DFT results

## Ba2Ca2Zn3As3F5 (space group P4/nmm), (107) surface
DFT (r2SCAN) results
surface energy: 0.46 J/m2

## WAlO4(11-1) slab (space group C2/m, #12)
r²SCAN+U results
surface energy: 1.64 J/m2

## Ta2Sc2C3N(100) slab (space group I4/mmm, #139)
DFT (r2SCAN) results
surface energy: 1.58 J/m2

## ScNdTe2(10-14) slab (space group R-3m, #166)
DFT (r2SCAN) results
surface energy: 0.33 J/m2

## PdLi2Si(112) slab (space group P42/mmc, #131)
DFT (r2SCAN) results
surface energy: 0.82 J/m2

## FeSb2(101) slab (space group Pnnm, #58), NSP calculation
DFT (PBEsol) results
surface energy: 1.09 J/m2

## CuC2H6SeCl (space group P21/c), (11-1) surface
r²SCAN+rVV10 results
surface energy: 0.19 J/m2

## Zr4CN (space group I41md), (100) surface
DFT (r2SCAN) results
surface energy: 2.14 J/m2

## TiWRe2 (space group R-3m), (01-12) surface
DFT (r2SCAN) results
surface energy: 3.59 J/m2

## GaN(111) slab (space group Fm-3c, #226)
DFT (r2SCAN) results
surface energy: 1.00 J/m2

## CuSbTe2(001) slab (space group Pnma, #62)
DFT (r2SCAN) results
surface energy: 0.09 J/m2

## Os3Sc3Ge2B(30-31) slab (space group P-6, #174)
DFT (r2SCAN) results
surface energy: 1.97 J/m2

## NbS2 (space group C2/m), (40-1) surface
r²SCAN+rVV10 results
surface energy: 0.33 J/m2

## ordered Mg0.5Zn0.5Te(100) slab (space group Pna21, #33)
DFT (r2SCAN) results
surface energy: 0.31 J/m2

## MoBi2Te2(11-26) slab (space group R-3m, #166)
r²SCAN+rVV10 results
remark: perhaps lowered by a distortion
surface energy: 0.65 J/m2

## SiO2(111) slab (space group C2, #5)
DFT (r2SCAN) results
remark: may be polar
surface energy: 2.05 J/m2
measured: SiO2 (phase not stated): mean surface energy = 0.287 J/m² (surface free energy in vacuo)